Compound, System, Functional, Remark, Te 3d core-level shift (CLS) referenced to the ideal bulk crystal [eV], Initial-state contribution to the Te 3d core-level shift relative to the perfect crystal [eV], Final-state relaxation contribution to the Te 3d BE shift from the perfect-lattice value [eV]
cadmium telluride, "In(Cd)-Ag(Cd), charge 0, atom: Te with 1 In at 2.80 Å, 1 Ag at 2.82 Å and 2 Cd at 2.85 to 2.86 Å, 2.8 Å from the defect", r2SCAN ΔSCF, "such values missed their lab check, which had only other elements", 0.12, 0.16, -0.04